Relaxed structures from a DFT study of Pb on Sn's site in free-standing monolayer 1T-SnSe2

They can include metastable forms and reference structures, such as a clean host or a free molecule. Learned potentials proposed many of the starting structures, and made any amorphous part.

A slab (PbSe72Sn35), relaxed in HSE06:
108
Lattice="22.9362 0 0 -11.4681 19.8634 0 0 0 19" pbc="T T F"
Se 1.976 1.141 7.907
Se 5.747 1.105 7.935
Se 9.562 1.104 7.936
Se 13.378 1.104 7.94
Se 17.191 1.105 7.945
Se 20.957 1.141 7.914
Se -0.002 4.417 7.933
Se 3.831 4.424 7.935
Se 7.648 4.415 7.937
Se 11.47 4.414 7.94
Se 15.29 4.414 7.944
Se 19.105 4.422 7.943
Se -1.913 7.726 7.936
Se 1.912 7.727 7.934
Se 5.738 7.728 7.936
Se 9.558 7.725 7.939
Se 13.38 7.724 7.941
Se 17.199 7.726 7.94
Se -3.823 11.034 7.936
Se 0 11.036 7.935
Se 3.824 11.035 7.936
Se 7.645 11.032 7.939
Se 11.468 11.033 7.942
Se 15.291 11.031 7.939
Se -5.733 14.342 7.934
Se -1.91 14.344 7.934
Se 1.911 14.345 7.936
Se 5.734 14.344 7.939
Se 9.552 14.334 7.943
Se 13.383 14.333 7.94
Se 11.467 17.579 7.912
Se -7.643 17.653 7.932
Se -3.819 17.656 7.932
Se 0.002 17.656 7.936
Se 3.821 17.656 7.94
Se 7.642 17.654 7.94
Pb 0 -0.002 9.496
Sn 3.84 -0.001 9.496
Sn 7.653 -0.001 9.497
Sn 11.468 -0.001 9.5
Sn 15.283 -0.001 9.505
Sn 19.097 -0.001 9.508
Sn -1.919 3.324 9.504
Sn 1.919 3.325 9.496
Sn 5.737 3.312 9.499
Sn 9.558 3.311 9.5
Sn 13.378 3.311 9.505
Sn 17.199 3.312 9.508
Sn -3.826 6.627 9.502
Sn 0.001 6.625 9.496
Sn 3.827 6.628 9.497
Sn 7.647 6.621 9.5
Sn 11.468 6.621 9.502
Sn 15.29 6.621 9.505
Sn -5.734 9.931 9.501
Sn -1.911 9.933 9.497
Sn 1.911 9.933 9.496
Sn 5.734 9.931 9.499
Sn 9.557 9.93 9.503
Sn 13.379 9.93 9.504
Sn -7.641 13.235 9.5
Sn -3.821 13.241 9.496
Sn 0 13.242 9.498
Sn 3.821 13.241 9.499
Sn 7.641 13.235 9.504
Sn 11.468 13.238 9.507
Sn -9.548 16.537 9.501
Sn 9.547 16.538 9.506
Sn -5.73 16.551 9.493
Sn -1.91 16.551 9.496
Sn 1.91 16.551 9.5
Sn 5.73 16.55 9.502
Se 3.826 2.208 11.061
Se 7.647 2.206 11.061
Se 11.467 2.206 11.064
Se 15.288 2.207 11.069
Se 19.112 2.209 11.071
Se 0.003 2.281 11.088
Se -1.914 5.531 11.063
Se 1.916 5.53 11.058
Se 5.735 5.518 11.061
Se 9.557 5.517 11.063
Se 13.378 5.518 11.066
Se 17.201 5.52 11.068
Se -3.823 8.833 11.063
Se 0.001 8.831 11.059
Se 3.823 8.831 11.06
Se 7.645 8.827 11.063
Se 11.468 8.826 11.065
Se 15.291 8.828 11.066
Se -5.73 12.136 11.062
Se -1.911 12.139 11.059
Se 1.91 12.138 11.06
Se 5.73 12.134 11.064
Se 9.556 12.135 11.067
Se 13.381 12.137 11.066
Se -7.635 15.44 11.06
Se -3.82 15.448 11.057
Se -0.001 15.448 11.06
Se 3.819 15.446 11.063
Se 7.635 15.437 11.066
Se 11.469 15.446 11.068
Se -9.49 18.723 11.086
Se 9.494 18.722 11.093
Se -5.72 18.757 11.057
Se -1.908 18.758 11.06
Se 1.906 18.758 11.064
Se 5.72 18.756 11.067

A slab (PbSe72Sn35), relaxed in HSE06:
108
Lattice="22.9362 0 0 -11.4681 19.8634 0 0 0 19" pbc="T T F"
Se 20.7 1.261 7.55
Se 11.442 17.295 7.552
Se 7.534 17.591 7.733
Se 18.936 4.587 7.799
Se 13.44 14.105 7.801
Se 17.092 1.119 7.874
Se 2.389 1.378 7.927
Se 9.516 14.241 7.876
Se 5.664 14.289 7.945
Se 3.74 17.622 7.944
Se 13.335 1.106 8.022
Se 15.236 4.438 7.989
Se 13.379 7.725 8.041
Se 17.184 7.771 8.043
Se 7.626 10.994 8.024
Se 11.461 10.976 7.991
Se 15.321 10.997 8.044
Se 5.836 1.099 8.142
Se 9.582 1.104 8.096
Se 0.09 4.292 8.129
Se 7.7 4.446 8.079
Se 11.472 4.421 8.062
Se 3.869 4.504 8.142
Se -1.891 7.723 8.069
Se 1.902 7.698 8.125
Se 5.747 7.746 8.097
Se 9.564 7.725 8.063
Se -3.823 11.035 8.101
Se -0.013 11.018 8.1
Se 3.79 10.993 8.073
Se -1.932 14.342 8.101
Se 1.86 14.315 8.05
Se -5.726 14.364 8.07
Se -0.052 17.648 8.072
Se -3.85 17.661 8.124
Se -7.706 17.793 8.129
Pb 11.448 19.852 8.986
Sn 20.781 3.377 9.108
Sn 13.316 16.309 9.11
Sn 9.512 16.553 9.268
Sn 7.625 19.824 9.267
Sn 5.712 16.539 9.435
Sn 17.156 3.295 9.47
Sn 7.617 13.23 9.509
Sn 11.432 13.209 9.473
Sn 3.799 19.844 9.507
Sn 13.389 3.304 9.603
Sn 11.482 6.629 9.628
Sn 15.288 6.624 9.595
Sn -3.843 6.653 9.575
Sn 5.734 9.934 9.633
Sn 9.557 9.942 9.605
Sn 13.381 9.927 9.596
Sn 17.198 9.93 9.649
Sn -7.628 13.209 9.577
Sn 3.803 13.231 9.587
Sn 1.892 16.54 9.586
Sn 0.003 19.861 9.631
Sn 7.677 0.024 9.703
Sn 9.61 3.316 9.655
Sn 5.857 3.38 9.652
Sn 0.002 6.575 9.664
Sn 3.859 6.635 9.704
Sn 7.677 6.664 9.656
Sn -1.91 9.921 9.659
Sn 1.895 9.913 9.667
Sn -3.831 13.249 9.66
Sn -0.015 13.233 9.656
Sn -1.935 16.548 9.667
Sn -5.772 16.578 9.665
Sn 3.869 0.181 9.751
Sn 2.091 3.258 9.752
Se 9.419 18.679 10.825
Se 19.222 2.197 10.879
Se 11.513 15.549 10.881
Se -1.95 5.362 11.034
Se -7.799 15.495 11.036
Se 7.673 15.467 10.961
Se 5.763 18.774 10.959
Se 15.347 2.197 11.106
Se 17.213 5.468 11.096
Se 5.737 12.155 11.145
Se 9.576 12.191 11.108
Se 13.342 12.172 11.098
Se 3.85 15.465 11.1
Se 1.927 18.754 11.143
Se 11.534 2.209 11.203
Se 7.754 2.254 11.246
Se 9.6 5.542 11.205
Se 13.408 5.516 11.17
Se 5.829 5.586 11.246
Se -3.83 8.798 11.203
Se -0.018 8.794 11.228
Se 3.824 8.833 11.234
Se 15.28 8.821 11.184
Se 7.68 8.883 11.204
Se 11.481 8.853 11.171
Se -5.764 12.148 11.203
Se -1.927 12.129 11.224
Se 1.914 12.139 11.201
Se -3.86 15.45 11.228
Se 0.002 15.451 11.201
Se -1.905 18.758 11.233
Se 4.115 2.375 11.311
Se 1.895 5.475 11.256
Se -5.777 18.766 11.255
Se -9.671 19.536 11.449
Se 0.615 1.716 11.45

A slab (PbSe72Sn35, charge -1, net moment 1 μB), relaxed in HSE06:
108
Lattice="22.9362 0 0 -11.4681 19.8634 0 0 0 19" pbc="T T F"
Se 9.568 1.108 7.949
Se 2.061 1.189 7.882
Se 20.876 1.189 7.885
Se 0 4.43 7.925
Se -1.911 7.736 7.93
Se 1.912 7.736 7.93
Se 5.744 7.731 7.949
Se 17.193 7.731 7.95
Se -3.824 11.034 7.934
Se 0.001 11.038 7.929
Se 3.826 11.034 7.934
Se 7.645 11.024 7.95
Se 15.293 11.023 7.95
Se -5.724 14.339 7.93
Se -1.908 14.344 7.928
Se 1.91 14.344 7.929
Se 5.725 14.339 7.931
Se 11.468 17.484 7.884
Se -7.631 17.648 7.924
Se 7.632 17.648 7.927
Se -3.811 17.65 7.929
Se 0.001 17.658 7.934
Se 3.813 17.65 7.931
Se 5.761 1.106 7.951
Se 13.37 1.108 7.95
Se 17.177 1.106 7.954
Se 3.839 4.435 7.951
Se 7.651 4.417 7.959
Se 11.469 4.414 7.963
Se 15.287 4.416 7.961
Se 19.098 4.435 7.953
Se 9.558 7.724 7.962
Se 13.38 7.724 7.963
Se 11.469 11.029 7.96
Se 9.547 14.321 7.953
Se 13.39 14.321 7.952
Pb 0.001 -0.001 9.497
Sn 3.825 0 9.5
Sn 7.652 -0.001 9.504
Sn 11.469 -0.001 9.506
Sn 15.286 -0.001 9.506
Sn 19.113 0 9.504
Sn -1.911 3.311 9.502
Sn 1.912 3.311 9.5
Sn 5.73 3.308 9.519
Sn 9.556 3.31 9.522
Sn 13.382 3.309 9.523
Sn 17.207 3.308 9.521
Sn -3.825 6.626 9.505
Sn 0.001 6.616 9.487
Sn 3.826 6.626 9.504
Sn 7.644 6.619 9.522
Sn 11.469 6.621 9.525
Sn 15.293 6.62 9.523
Sn -5.733 9.931 9.507
Sn -1.91 9.93 9.49
Sn 1.912 9.93 9.49
Sn 5.735 9.931 9.506
Sn 9.558 9.933 9.523
Sn 13.38 9.933 9.523
Sn -7.642 13.237 9.505
Sn -3.823 13.243 9.49
Sn 0.001 13.242 9.488
Sn 3.825 13.243 9.491
Sn 7.643 13.237 9.506
Sn 11.469 13.247 9.521
Sn -9.555 16.551 9.501
Sn -5.737 16.555 9.487
Sn -1.912 16.553 9.49
Sn 1.914 16.553 9.491
Sn 5.739 16.555 9.489
Sn 9.556 16.552 9.502
Se 3.836 2.213 11.077
Se 7.654 2.212 11.079
Se 11.469 2.204 11.079
Se 15.283 2.212 11.081
Se 19.102 2.214 11.081
Se 0.002 2.376 11.116
Se -1.92 5.54 11.055
Se 1.922 5.539 11.054
Se 5.743 5.522 11.079
Se 9.559 5.518 11.084
Se 13.378 5.518 11.085
Se 17.194 5.522 11.081
Se -3.823 8.838 11.062
Se 0.001 8.832 11.051
Se 3.824 8.838 11.062
Se 7.644 8.829 11.079
Se 11.469 8.826 11.084
Se 15.294 8.829 11.079
Se -5.724 12.133 11.062
Se -1.91 12.139 11.051
Se 1.912 12.138 11.051
Se 5.726 12.132 11.063
Se 9.557 12.128 11.08
Se 13.38 12.129 11.08
Se -7.63 15.43 11.054
Se -3.818 15.447 11.051
Se 0.001 15.448 11.051
Se 3.82 15.447 11.052
Se 7.631 15.429 11.056
Se 11.469 15.435 11.079
Se -9.409 18.675 11.116
Se 9.411 18.675 11.118
Se -5.709 18.757 11.054
Se -1.901 18.755 11.062
Se 1.902 18.755 11.063
Se 5.71 18.756 11.056

A slab (PbSe72Sn35, charge -1, net moment 1 μB), relaxed in HSE06:
108
Lattice="22.9362 0 0 -11.4681 19.8634 0 0 0 19" pbc="T T F"
Se 5.756 1.106 7.938
Se 9.568 1.109 7.93
Se 13.371 1.109 7.935
Se 17.181 1.106 7.948
Se 2.057 1.188 7.881
Se 20.876 1.188 7.889
Se -0.002 4.428 7.919
Se 3.835 4.433 7.94
Se 7.648 4.416 7.944
Se 11.469 4.415 7.947
Se 15.289 4.415 7.95
Se 19.1 4.431 7.947
Se -1.911 7.734 7.916
Se 1.911 7.735 7.915
Se 5.744 7.731 7.933
Se 9.557 7.725 7.947
Se 13.38 7.724 7.948
Se 17.193 7.729 7.935
Se -3.826 11.032 7.914
Se 0 11.035 7.907
Se 3.826 11.034 7.915
Se 7.645 11.024 7.934
Se 11.468 11.033 7.948
Se 15.291 11.023 7.933
Se -5.725 14.34 7.912
Se -1.91 14.345 7.905
Se 1.912 14.345 7.908
Se 5.725 14.341 7.917
Se 9.547 14.326 7.945
Se 13.387 14.325 7.942
Se 11.466 17.486 7.885
Se -7.634 17.649 7.915
Se 7.633 17.65 7.924
Se -3.813 17.651 7.91
Se 0.001 17.66 7.913
Se 3.815 17.651 7.918
Pb 0 -0.001 9.5
Sn 3.826 -0.001 9.493
Sn 7.652 0 9.486
Sn 11.468 0 9.487
Sn 15.284 -0.001 9.495
Sn 19.111 -0.002 9.506
Sn -1.911 3.313 9.503
Sn 1.911 3.313 9.495
Sn 5.729 3.308 9.507
Sn 9.555 3.31 9.505
Sn 13.381 3.31 9.509
Sn 17.207 3.308 9.516
Sn -3.826 6.627 9.494
Sn 0 6.617 9.476
Sn 3.825 6.627 9.49
Sn 7.644 6.62 9.506
Sn 11.468 6.621 9.512
Sn 15.292 6.62 9.509
Sn -5.734 9.932 9.488
Sn -1.911 9.931 9.471
Sn 1.911 9.931 9.471
Sn 5.734 9.931 9.489
Sn 9.557 9.933 9.508
Sn 13.379 9.933 9.508
Sn -7.642 13.237 9.489
Sn -3.823 13.243 9.468
Sn 0 13.242 9.463
Sn 3.823 13.242 9.472
Sn 7.642 13.237 9.493
Sn 11.467 13.248 9.512
Sn -9.554 16.55 9.497
Sn -5.737 16.555 9.47
Sn -1.912 16.553 9.468
Sn 1.912 16.553 9.471
Sn 5.737 16.554 9.479
Sn 9.553 16.552 9.502
Se -1.92 5.545 11.048
Se 1.922 5.544 11.045
Se -3.823 8.843 11.046
Se 0 8.836 11.034
Se 3.823 8.842 11.045
Se -5.722 12.132 11.044
Se -1.91 12.14 11.029
Se 1.91 12.139 11.03
Se 5.722 12.131 11.047
Se -7.626 15.428 11.043
Se -3.816 15.446 11.03
Se -0.001 15.448 11.029
Se 3.815 15.445 11.036
Se 7.626 15.426 11.049
Se -5.706 18.754 11.041
Se -1.9 18.753 11.042
Se 1.898 18.753 11.046
Se 3.837 2.214 11.069
Se 7.655 2.211 11.063
Se 11.467 2.203 11.062
Se 15.279 2.212 11.07
Se 19.1 2.215 11.079
Se 0.003 2.379 11.115
Se 5.744 5.523 11.065
Se 9.557 5.517 11.069
Se 13.378 5.518 11.071
Se 17.192 5.525 11.07
Se 7.642 8.829 11.063
Se 11.468 8.827 11.07
Se 15.294 8.831 11.064
Se 9.556 12.126 11.069
Se 13.381 12.127 11.067
Se 11.469 15.434 11.074
Se -9.405 18.674 11.113
Se 9.409 18.673 11.119
Se 5.705 18.754 11.051

A slab (PbSe72Sn35, charge -2), relaxed in HSE06:
108
Lattice="22.9362 0 0 -11.4681 19.8634 0 0 0 19" pbc="T T F"
Se 9.569 1.111 7.928
Se 13.362 1.111 7.919
Se 17.171 1.105 7.934
Se 2.137 1.232 7.862
Se 20.804 1.232 7.852
Se 0.003 4.433 7.905
Se 11.465 4.414 7.945
Se 15.286 4.416 7.938
Se 19.098 4.441 7.938
Se -1.906 7.74 7.893
Se 1.91 7.739 7.898
Se 5.748 7.732 7.93
Se 9.555 7.723 7.947
Se 13.378 7.725 7.942
Se 17.189 7.734 7.92
Se -3.826 11.033 7.892
Se 0.001 11.036 7.883
Se 3.827 11.03 7.893
Se 7.644 11.016 7.924
Se 11.468 11.03 7.944
Se 15.292 11.019 7.923
Se -5.719 14.342 7.897
Se -1.91 14.345 7.884
Se 1.909 14.343 7.88
Se 5.719 14.338 7.889
Se 9.543 14.316 7.94
Se 13.395 14.317 7.944
Se 11.471 17.398 7.856
Se -7.627 17.647 7.909
Se -3.812 17.646 7.899
Se 3.81 17.644 7.887
Se 7.63 17.646 7.897
Se -0.002 17.661 7.891
Se 5.766 1.105 7.952
Se 3.842 4.44 7.951
Se 7.647 4.415 7.951
Sn -1.911 9.926 9.445
Sn 1.911 9.926 9.447
Sn -3.827 13.245 9.447
Sn 0 13.242 9.436
Sn 3.827 13.245 9.442
Sn -1.916 16.554 9.447
Sn 1.916 16.554 9.441
Sn 5.746 16.559 9.448
Pb 0 -0.001 9.512
Sn 3.81 -0.001 9.502
Sn 7.65 0 9.487
Sn 11.468 0 9.473
Sn 15.286 0 9.471
Sn 19.127 -0.001 9.487
Sn -1.904 3.299 9.492
Sn 1.905 3.299 9.5
Sn 5.722 3.303 9.521
Sn 9.552 3.308 9.508
Sn 13.384 3.308 9.499
Sn 17.215 3.303 9.503
Sn -3.825 6.625 9.475
Sn 0 6.607 9.458
Sn 3.825 6.625 9.487
Sn 7.642 6.617 9.51
Sn 11.468 6.621 9.507
Sn 15.295 6.618 9.498
Sn -5.734 9.931 9.472
Sn 5.734 9.931 9.476
Sn 9.558 9.936 9.504
Sn 13.379 9.936 9.502
Sn -7.643 13.238 9.481
Sn 7.643 13.237 9.476
Sn 11.468 13.256 9.51
Sn -9.563 16.564 9.497
Sn -5.746 16.559 9.462
Sn 9.563 16.564 9.491
Se -1.931 5.555 11.026
Se 1.928 5.556 11.034
Se -3.825 8.847 11.024
Se -0.001 8.838 11.011
Se 3.825 8.85 11.031
Se -5.717 12.125 11.027
Se -1.91 12.139 11.002
Se 1.911 12.14 11.001
Se 5.718 12.128 11.025
Se -7.622 15.413 11.032
Se -3.813 15.443 11.013
Se 0.002 15.448 11.001
Se 3.815 15.445 11.004
Se 7.62 15.415 11.023
Se -5.692 18.755 11.036
Se -1.89 18.75 11.03
Se 1.895 18.751 11.022
Se 5.692 18.756 11.02
Se 3.846 2.22 11.087
Se 7.665 2.218 11.072
Se 11.471 2.202 11.055
Se 15.274 2.218 11.056
Se 19.088 2.22 11.072
Se -0.003 2.479 11.145
Se 5.754 5.528 11.072
Se 9.563 5.52 11.068
Se 13.378 5.519 11.061
Se 17.183 5.526 11.058
Se 7.642 8.832 11.058
Se 11.469 8.823 11.064
Se 15.295 8.829 11.052
Se 9.558 12.118 11.062
Se 13.378 12.116 11.064
Se 11.466 15.421 11.078
Se -9.322 18.622 11.148
Se 9.318 18.623 11.139

A slab (PbSe72Sn35, charge +2), relaxed in r2SCAN+rVV10:
108
Lattice="22.8928 0 0 -11.4464 19.8258 0 0 0 19" pbc="T T F"
Se 20.895 1.216 7.625
Se 11.471 17.405 7.55
Se 13.407 14.125 7.723
Se 7.568 17.59 7.689
Se 17.104 1.131 7.78
Se 18.983 4.515 7.769
Se 9.521 14.227 7.774
Se 13.311 1.1 7.916
Se 11.437 4.404 7.941
Se 15.226 4.422 7.876
Se 9.533 7.697 7.942
Se 13.354 7.7 7.912
Se 17.178 7.735 7.943
Se 7.606 10.97 7.92
Se 11.44 10.953 7.866
Se 15.299 10.982 7.933
Se 5.684 14.275 7.869
Se 3.755 17.612 7.868
Se 9.515 1.094 8.011
Se 2.097 1.261 7.99
Se 7.648 4.419 7.996
Se -1.87 7.693 8.029
Se 5.702 7.691 8.019
Se -3.805 11.021 8.02
Se -0.004 10.997 8.036
Se 3.787 10.978 7.996
Se -1.929 14.327 8.032
Se 1.87 14.3 7.972
Se -5.723 14.364 8.011
Se -0.054 17.619 7.992
Se 5.729 1.107 8.084
Se 0.105 4.317 8.121
Se 3.806 4.404 8.105
Se 1.907 7.667 8.085
Se -3.87 17.649 8.076
Se -7.709 17.794 8.117
Pb 11.412 19.708 8.977
Sn 13.349 16.253 9.147
Sn 20.802 3.409 9.219
Sn 9.479 16.472 9.226
Sn 7.573 19.805 9.239
Sn 17.126 3.308 9.398
Sn 7.602 13.193 9.437
Sn 11.424 13.157 9.377
Sn 5.689 16.504 9.385
Sn 3.788 19.814 9.435
Sn 13.356 3.302 9.496
Sn -3.835 6.647 9.528
Sn 11.455 6.609 9.516
Sn 15.255 6.611 9.491
Sn 9.538 9.907 9.496
Sn 13.357 9.892 9.484
Sn -7.596 13.157 9.506
Sn 3.797 13.208 9.528
Sn 1.887 16.514 9.527
Sn 11.444 -0.001 9.558
Sn 9.582 3.312 9.567
Sn 5.828 3.373 9.623
Sn 7.66 6.642 9.571
Sn -5.718 9.904 9.561
Sn -1.904 9.919 9.615
Sn 1.902 9.913 9.627
Sn 5.72 9.913 9.563
Sn -3.813 13.222 9.607
Sn -0.008 13.217 9.601
Sn -1.92 16.52 9.622
Sn 7.654 0.021 9.658
Sn 0.005 6.609 9.672
Sn 3.842 6.629 9.67
Sn -5.738 16.534 9.657
Sn 3.879 0.162 9.76
Sn 2.027 3.318 9.799
Se 9.54 18.727 10.744
Se 11.472 15.541 10.846
Se 19.175 2.158 10.878
Se 7.667 15.461 10.933
Se 5.776 18.73 10.934
Se 15.324 2.181 11.028
Se 17.179 5.459 11.04
Se 13.316 12.146 11.021
Se 9.558 12.179 11.024
Se -7.772 15.44 11.038
Se 11.506 2.208 11.125
Se -1.938 5.373 11.081
Se 9.575 5.525 11.13
Se 13.379 5.501 11.079
Se 11.458 8.83 11.077
Se 15.248 8.802 11.096
Se 7.668 8.861 11.129
Se 5.743 12.148 11.093
Se 3.85 15.442 11.059
Se 1.941 18.726 11.089
Se 7.717 2.236 11.198
Se 5.797 5.569 11.206
Se -3.825 8.786 11.161
Se -0.015 8.811 11.221
Se 3.829 8.839 11.204
Se -5.749 12.113 11.151
Se -1.916 12.119 11.191
Se 1.918 12.133 11.167
Se -3.841 15.418 11.21
Se 0.013 15.428 11.165
Se -1.894 18.726 11.196
Se 4.048 2.344 11.309
Se 1.904 5.52 11.292
Se -5.765 18.728 11.267
Se 0.495 1.779 11.45
Se -9.82 19.508 11.353

A slab (PbSe72Sn35, charge +2), relaxed in rev-vdW-DF2:
108
Lattice="23.0873 0 0 -11.5437 19.9942 0 0 0 19" pbc="T T F"
Se 2.335 0.357 7.6
Se -8.121 18.213 7.649
Se 11.339 17.524 7.747
Se 21.066 1.187 7.782
Se 13.479 14.44 7.836
Se 17.287 1.115 7.91
Se 15.373 4.441 7.931
Se 19.241 4.459 7.899
Se -1.908 7.772 7.94
Se 13.451 7.767 7.924
Se 17.312 7.78 7.905
Se -3.845 11.132 7.929
Se 11.528 11.097 7.902
Se 15.399 11.115 7.882
Se 9.552 14.381 7.907
Se 7.613 17.746 7.901
Se 13.438 1.11 7.989
Se 0.116 4.414 8.041
Se 11.511 4.428 8.008
Se 5.747 7.714 8.038
Se 9.596 7.752 7.984
Se 0.009 11.113 7.986
Se 3.833 11.086 7.999
Se 7.659 11.062 7.96
Se 1.9 14.442 7.999
Se 5.739 14.421 7.96
Se -1.934 14.479 8.039
Se -5.746 14.57 8.01
Se -0.055 17.787 8.038
Se 3.793 17.77 7.963
Se 9.588 1.102 8.102
Se 7.659 4.409 8.101
Se 1.946 7.743 8.053
Se 5.783 1.089 8.24
Se 3.796 4.327 8.19
Se -3.937 17.795 8.169
Pb 11.492 19.885 9.266
Sn 13.336 16.649 9.38
Sn 17.31 3.339 9.511
Sn 21.148 3.341 9.488
Sn 15.387 6.67 9.517
Sn 19.222 6.671 9.517
Sn -1.931 10.003 9.548
Sn 13.465 10.001 9.497
Sn 17.303 9.996 9.503
Sn 11.512 13.315 9.478
Sn 15.384 13.331 9.462
Sn 9.511 16.605 9.511
Sn 5.728 16.653 9.548
Sn 7.655 19.981 9.481
Sn 15.384 0.002 9.561
Sn 13.476 3.341 9.578
Sn -0.038 6.718 9.604
Sn 7.713 6.677 9.646
Sn 11.552 6.674 9.573
Sn 1.919 10.012 9.618
Sn 5.767 9.997 9.602
Sn 9.616 9.995 9.553
Sn -3.828 13.288 9.584
Sn 0.007 13.323 9.612
Sn 3.837 13.325 9.588
Sn 7.661 13.294 9.553
Sn 1.923 16.662 9.604
Sn 11.569 0.012 9.65
Sn 9.643 3.347 9.681
Sn 3.865 6.715 9.703
Sn -1.875 16.656 9.691
Sn 7.759 0.019 9.797
Sn 5.811 3.36 9.795
Sn 3.941 0.049 9.893
Sn 1.911 3.582 9.932
Sn -5.581 16.556 9.877
Se -7.79 15.645 11.037
Se 0.022 2.133 11.065
Se 19.261 2.206 11.091
Se -1.935 5.534 11.138
Se 17.321 5.556 11.118
Se -3.865 8.892 11.121
Se 11.56 8.917 11.142
Se 15.388 8.908 11.109
Se -5.806 12.24 11.116
Se 9.628 12.232 11.134
Se 13.464 12.258 11.075
Se 11.546 15.558 11.074
Se -9.639 18.801 11.089
Se 5.781 18.885 11.136
Se 9.591 18.871 11.061
Se 11.58 2.232 11.242
Se 15.421 2.227 11.152
Se 9.645 5.585 11.237
Se 13.489 5.573 11.16
Se -0.035 8.912 11.198
Se 3.852 8.932 11.249
Se 7.705 8.911 11.203
Se -1.931 12.193 11.19
Se 1.923 12.223 11.214
Se 5.766 12.22 11.19
Se 0.036 15.534 11.245
Se 3.851 15.548 11.189
Se 7.669 15.531 11.15
Se 1.95 18.881 11.209
Se 5.771 5.601 11.313
Se -1.872 18.859 11.316
Se 3.808 2.25 11.4
Se 7.736 2.246 11.372
Se 1.891 5.724 11.389
Se -3.749 15.453 11.357
Se -5.747 18.832 11.389

A slab (PbSe72Sn35, charge +1, net moment 1 μB), relaxed in rev-vdW-DF2:
108
Lattice="23.0873 0 0 -11.5437 19.9942 0 0 0 19" pbc="T T F"
Se 20.927 1.262 7.538
Se 11.556 17.493 7.537
Se 7.602 17.719 7.678
Se 17.215 1.136 7.798
Se 19.104 4.594 7.77
Se 13.53 14.247 7.767
Se 9.591 14.341 7.798
Se 13.414 1.109 7.944
Se 15.344 4.466 7.907
Se 7.667 11.062 7.946
Se 11.539 11.055 7.907
Se 5.712 14.387 7.887
Se 3.773 17.748 7.886
Se 9.607 1.1 8.026
Se 2.274 1.313 7.954
Se 11.538 4.445 7.965
Se 7.719 4.458 8.001
Se -1.893 7.765 8.044
Se 5.755 7.77 8.03
Se 9.618 7.771 7.966
Se 13.47 7.777 7.951
Se 17.311 7.82 7.984
Se 3.812 11.064 8.019
Se 15.428 11.081 7.983
Se 1.878 14.413 7.999
Se -5.765 14.472 8.041
Se -0.055 17.763 8.016
Se 5.794 1.098 8.101
Se 0.112 4.326 8.11
Se 3.847 4.471 8.103
Se 1.914 7.736 8.093
Se -3.844 11.109 8.06
Se -0.011 11.088 8.063
Se -1.946 14.439 8.061
Se -3.887 17.784 8.089
Se -7.741 17.928 8.106
Pb 11.49 19.963 8.97
Sn 20.952 3.415 9.17
Sn 13.433 16.437 9.166
Sn 9.571 16.638 9.24
Sn 7.65 19.965 9.241
Sn 17.268 3.327 9.44
Sn 11.516 13.291 9.439
Sn 5.744 16.646 9.416
Sn 13.469 3.328 9.548
Sn 7.669 13.313 9.48
Sn 3.82 19.979 9.48
Sn 9.663 3.337 9.601
Sn 5.878 3.394 9.641
Sn 7.722 6.7 9.603
Sn 11.551 6.669 9.566
Sn 15.383 6.669 9.552
Sn 19.215 6.699 9.574
Sn 5.767 9.995 9.605
Sn 9.617 10.001 9.55
Sn 13.467 9.988 9.551
Sn 17.311 9.994 9.634
Sn 3.829 13.318 9.573
Sn 15.41 13.291 9.57
Sn 1.904 16.651 9.572
Sn -0.004 19.991 9.601
Sn 7.717 0.018 9.693
Sn 0.002 6.637 9.693
Sn 3.874 6.674 9.697
Sn -1.922 9.992 9.666
Sn 1.912 9.985 9.669
Sn -3.852 13.334 9.664
Sn -0.011 13.323 9.652
Sn -5.796 16.678 9.687
Sn -1.941 16.657 9.664
Sn 3.897 0.14 9.802
Sn 2.07 3.304 9.803
Se 9.558 18.847 10.803
Se 19.344 2.184 10.91
Se 11.564 15.66 10.908
Se 7.731 15.59 10.98
Se 5.823 18.894 10.981
Se 15.449 2.208 11.102
Se -1.958 5.392 11.103
Se 17.316 5.498 11.111
Se 13.42 12.247 11.11
Se 9.637 12.276 11.102
Se -7.853 15.603 11.099
Se 3.883 15.572 11.123
Se 11.601 2.228 11.192
Se 13.485 5.547 11.155
Se 9.651 5.571 11.188
Se -3.859 8.855 11.24
Se 7.731 8.932 11.195
Se 11.547 8.904 11.155
Se 15.37 8.874 11.187
Se -5.805 12.226 11.238
Se 1.934 12.226 11.235
Se 5.785 12.241 11.159
Se 0.011 15.557 11.233
Se 1.948 18.884 11.157
Se 7.79 2.264 11.252
Se 1.91 5.532 11.328
Se 5.856 5.613 11.254
Se -0.015 8.865 11.28
Se 3.857 8.897 11.262
Se -1.934 12.214 11.266
Se -3.875 15.55 11.276
Se -5.796 18.881 11.324
Se -1.91 18.886 11.258
Se 4.113 2.374 11.36
Se 0.536 1.694 11.463
Se -9.807 19.608 11.46
